{"formula": "monoclinic Sr₄CaCdO₆", "sg": "C2/m, No. 12", "xc": "DFT-PBEsol", "average electron effective mass [m₀]": 0.38}